Computed values

ordered Rb0.5Cs0.5Br [R-3m] / DFT-HSE06 / calculated Eg (direct) 5.386 eV
magnesium zinc nitride Mg2ZnN2 [I4/mmm], ε_[100] = +1%, uniaxial / DFT-HSE06 / calculated Eg (direct) 1.379 eV